Calculated properties

When Fe migration by the vacancy mechanism in θ-Al2O3 (space group C2/m) (path: the lowest for long-range travel along one line, on Al's site, paired with a vacancy of Al, charge -3) is calculated with PBEsol (remark: a rival form or path lies close; the supercell may bias an open shell's anisotropy; not checked against measurements), the lowest principal component of the activation elastic dipole tensor, transition state minus the orientation average of the ground state (positive if the crystal expands) is -13.0 eV, the middle principal value of the elastic dipole difference between the transition state and the orientational average of the ground state, positive for expansion is -1.2 eV and the largest eigenvalue of ΔP_ij = P_ij(saddle) − ⟨P_ij(ground state)⟩ averaged over orientations (positive for lattice expansion) is 1.8 eV.

We ran r2SCAN on an O vacancy near the interface of HfSiO4 on Si(001) (0.4 Å into the amorphous HfSiO4 from interface 1, the upper (001) face of Si against HfSiO4, total charge 0, reaction: the O vacancy + H2 → 2 H on its cations) (remark: one path at one site in one model; not checked against measurements) and found that its forward activation energy is 0.77 eV, its reverse activation energy is 0.98 eV and its energy difference between final and initial states, E_f − E_i is -0.21 eV.

When an N atom (in C8H21N2Si; bonded to H, C and Si; donating an H bond to O) of reacted SiH2(NHtBu)2 (split into C8H21N2Si (on Cu and O) and OH (with O from the slab, with no bond to the surface)) on clean Cu₂O(111) (θ = 0.81 nm⁻²) is calculated with r2SCAN ΔSCF on r2SCAN+rVV10 geometries (remark: its lab check passed, but had no case like this; another termination may be more stable; the surface is metastable, as it has a lower form; includes a rearrangement of the slab; other products may be lower), the BE(N 1s) relative to E_vac of the surface prior to adsorption (single-line experimental calibration) is 403.57 eV.

When a Zn atom (neighbours O at 1.91, 1.92, 2.11 and 2.13 Å; nearest metal Ga at 2.88 Å; 3.93 Å from the defect) at an O vacancy (charge +2; the missing O was bonded to 1 In, 1 Ga and 2 Zn; nearest metals Zn at 2.2 Å, Ga at 2.3 Å, Zn at 2.4 Å, In at 2.6 Å and Zn at 3.4 Å) in amorphous 2:1:3 indium-gallium-zinc oxide is calculated with HSE06 ΔSCF on r2SCAN geometries (remark: not checked against measurements; a learned potential made the glass; without the cell's charged background, about 0.2 eV higher per unit of positive charge), the Zn 2p core-level binding energy shift relative to the Zn average in the defect-free film is 0.11 eV.

We ran r2SCAN on HSE06 geometries on a Ru-for-Ti substitution in rutile (TiO₂) (charge -1, spin 1/2, about D2h symmetry, nucleus: Ti with 6 O at 1.94 to 2.01 Å, 3.57 Å from the atom with the most spin, mean of 4 alike) (remark: not checked against measurements) and found that its quadrupole coupling constant eQV_zz/h for titanium-47 is -18.8 MHz.

When the aqueous cleavage of the Si-O bond of Si(OH)3-OSi(OH)3 (a cluster model of SiO2) by H3PO4 (no further explicit waters, etchant at 1 mol/L, associative path) is calculated with ωB97M-V/C-PCM//B3LYP-D4 (remark: this method missed its lab check; the vibrations don't confirm a saddle), the ΔG‡(TS2) with respect to the separated reactants for Si–O bond scission at 25 °C is 66.5 kJ/mol.

We ran ωB97X-D3(BJ) on the transition state of the gas-phase ligand exchange SiHF3 + SiH4 → SiH2F2 + SiH3F (singlet path) and found that its magnitude of the imaginary wavenumber is 270 cm⁻¹, its Si···Si separation in the additional bonding interaction between the two reactants is 2.77 Å, its silicon–silicon Mayer bond order for the additional bond joining the two reactants is 0.22 and its Σq_Hirshfeld (atoms of reactant 1) is -0.12 e.

We ran harmonic transition-state theory on optB88-vdW//rev-vdW-DF2 on the reaction NH₃* + Cl* → NH₂* + HCl* on Al-terminated Ni₂Al₃(101̄1) (remark: the same calculation in rev-vdW-DF2 missed its lab check on barriers; a lower minimum lies just before the saddle) and found that its lg(k_f/s⁻¹) at 200 °C, site-normalised, unit coverages is -3.6, its lg(k_f/s⁻¹) at 300 °C, site-normalised, unit coverages is -0.9 and its lg(k_f/s⁻¹) at 400 °C, site-normalised, unit coverages is 1.0.

We ran ωB97X-D3(BJ) on gaseous As(NH2)(OtBu)2⁻ (doublet, anion of: aminobis(tert-butoxy)arsine) (remark: the ion is at best metastable) and found that its energy of zero-point vibrations is 7.509 eV.

We ran PBEsol ΔSCF on r2SCAN+rVV10 geometries on an O atom (in C3H9O4Si; bonded to O and Si) of the adsorbed product of the step O-SiHMe(OEt)* + O3 → O-SiH(OEt)(OOOMe)* (earlier: SiHMe(OEt)2 binds at O-H and loses OEt as EtOH) on α-cristobalite SiO2(101) with 4.9 single silanols per nm² (coverage 0.61 per nm²) (remark: not checked against measurements; the product may have lower forms; less sure, as electrons probably drifted into a level that the hole pulls down) and found that its O 1s BE shift (reference: O attached to O in O₃ vapor) is -3.48 eV.

When a pair of neutral Lu and Re atoms in vacuum (zero of energy at infinitely separated atoms, lowest electronic state obtained) is calculated with scalar-relativistic MP2 (remark: not checked against measurements; lacks spin-orbit coupling, which matters here), the interatomic potential at 1.1 Å is 152.0 eV, the interatomic potential at 1.2 Å is 90.76 eV, the interatomic potential at 1.3 Å is 53.72 eV and the interatomic potential at 1.4 Å is 31.05 eV.

We ran HSE06 on a Zn-for-Ga substitution neighboring a H interstitial defect in alpha-GaN (energetically preferred configuration in each charge state) (remark: not checked against measurements) and found that its defect relaxation volume for q = 0 is 7.0 Å³, its biaxial strain coefficient of the formation energy, (001) plane, tensile strain positive, charge state q = 0 is -91 meV/% and its strain derivative of the defect formation energy under uniaxial tension along [100], charge state 0 is -31 meV/%.

When the removal of one surface atom as ZrCl4(g) on hydroxylated monoclinic ZrO₂(001) with a bridging OH coverage of 7.5 per nm², in which 7.5 OH per nm² have been replaced by Cl (cell area 1.07 nm²) is calculated with HSE06//r2SCAN+rVV10 (remark: not checked against measurements; an upper bound), the removal energy at the easiest site found, with any ligands taken from the surface is 1.21 eV.

When a Cl atom (bonded to Si, and to Ir of the surface) of intact adsorbed SiCl2 on Ir(111) slab with a p(2×2) array of O adatoms in threefold fcc positions (¼ monolayer) (θ = 0.98 nm⁻²) is calculated with r2SCAN ΔSCF on r2SCAN+rVV10 geometries (remark: not checked against measurements; a bond of the surface opens), the Cl 2p3/2 BE shift (after adding the work function of the surface without adsorbates, reference: Cl attached to Si in SiCl₂ vapor) is -1.75 eV, the Cl 2p3/2 BE shift, initial-state part (adsorbate-free surface WF added, reference: Cl bonded to Si in gas-phase SiCl₂) is 1.01 eV and the Cl 2p3/2 BE shift due to final-state effects, referenced to Cl bound to Si in SiCl₂ vapor (WF of the adsorbate-free surface added to the BE) is -2.76 eV.

We ran RPBE-D3//r2SCAN+rVV10 on acetic acid adsorbed on hydroxylated tetragonal SrTiO3(001), SrO-ended, with 3.3 OH that bridge two Sr and 3.3 lattice OH per nm² (intact molecule, surface coverage 0.83 nm^-2) (remark: not checked against measurements; the real surface's reconstruction is left out; the surface is metastable, as it has a lower form; at best metastable, as a reacted form is lower in r2SCAN+rVV10; a bond of the surface opens) and found that its E_ads (negative for stable adsorption) is -0.76 eV.

When an In-for-Hf substitution neighboring a Zr-for-Hf substitution in monoclinic HfO₂ (space group #14) (charge +1, spin 1, about C1 symmetry, nucleus: Zr with 7 O at 2.04 to 2.22 Å, part of the defect, 2.15 Å from the atom with the most spin) is calculated with r2SCAN on HSE06 geometries (remark: the isotropic part lacks core polarization; in a test radical the isotropic part was over 25% off the all-electron value), the ⁹¹Zr dipolar hyperfine term T (A∥ = a_iso + 2T) is -0.27 MHz.

We ran HSE06 on r2SCAN geometries on an O atom (bonded to 1 In and 2 Ga; 3.20 Å from the defect) at an O vacancy (charge 0; the missing O was bonded to 1 In and 2 Ga; nearest metals Ga at 1.3 Å, Ga at 1.8 Å, In at 2.4 Å, Ga at 3.3 Å and Ga at 3.6 Å) in amorphous In-Ga oxide (In:Ga = 1:5) (remark: such values missed their lab check; a learned potential made the glass) and found that its nuclear quadrupole coupling constant C_Q of ¹⁷O is 5.18 MHz.

When a C atom (in C2H6N; bonded to 3 H and N; one of 2 alike) of reacted Zr(NMe2)4 (split into C6H18FN3Zr (with F from the slab, with no bond to the surface) and C2H6N (on Si)) on β-Si₃N₄(0001):F,NH (6.0 and 6.0 nm⁻²) (θ = 0.67 nm⁻²) is calculated with r2SCAN ΔSCF on r2SCAN+rVV10 geometries (remark: its lab check passed, but had no case like this; other products may be lower), the BE(C 1s) relative to E_vac of the surface prior to adsorption (single-line experimental calibration) is 290.81 eV.

We ran HSE06 on Mn on Zr's site in HfZrO4 (space group Cmmm) (with the pure elements as reservoirs) (remark: a hybrid suits this metal reservoir poorly; not checked against measurements) and found that its defect formation energy ΔH_D,q (q = -1, E_F = E_V) is 8.03 eV and its defect formation energy ΔH_D,q (q = -2, E_F = E_V) is 10.73 eV.

We ran HSE06 at r2SCAN's lattice on a Cl-for-As substitution in zinc-blende GaAs (charge 0, C2v symmetry, atom: the defect's Cl, with 4 Ga as neighbours) and found that its Einstein wavenumber ν̃_E in the stiffest direction with the remaining atoms held fixed (supercell of 64 sites, one k-point) is 209 cm⁻¹.

When the Co dopant at a twin boundary on the (213̄1) plane of hcp ruthenium (substitutional (Ru replaced), solute loading 1.07 atoms per nm²) is calculated with PBEsol (remark: the functionals differ on the solute's moment), the Co impurity moment is 0.00 Bohr magnetons.

We ran PBEsol ΔSCF on r2SCAN+rVV10 geometries on an O atom (bonded to H and C; donating an H bond to O) of intact adsorbed hexafluoroacetylacetone (enol) on Ge(100)-p(2×2) (clean, buckled dimers) (θ = 0.78 nm⁻²) (remark: its lab check passed, but had no case like this) and found that its BE(O 1s) relative to E_vac of the surface prior to adsorption (single-line experimental calibration) is 537.25 eV.

When a Pb-for-Ga substitution in GaAl₇N₈ (space group #8) (alloy with an ordered atomic arrangement) is calculated with DD-RSH-CAM (remark: a charge may not be stable; this method missed its lab check on levels), the 0–0 transition energy for hole capture starting from charge state 0 is 4.12 eV, the Franck-Condon shift d_FC for capture of a hole by a center of charge 0 is 0.87 eV, the mean phonon energy ħω for hole capture at q = 0 is 76 meV, the lower bound to the Huang-Rhys S factor for hole capture at a centre in charge state 0 is 11.5, the classical barrier ΔE_b for non-radiative hole capture in the 0 charge state is 3.03 eV and the free-to-bound emission peak (radiative hole capture, initial q = 0) is 3.25 eV.

We ran HSE06 on O interstitial near the interface of SiO₂ and Si₀.₇₅Ge₀.₂₅(001) strained to Si (0.1 Å deep in Si₀.₇₅Ge₀.₂₅ from interface 1, bonded to 2 Si in the 0 charge state and to 2 Si in the -2 state) (remark: one site in one model) and found that its net spin magnetic moment in charge state 0 is 0.00 Bohr magnetons, its nearest-neighbour distance of the O atom (O–Si), q = 0 is 1.615 Å and its atomic charge of O in the intrinsic atomic orbital basis, charge state 0 is -0.90 e.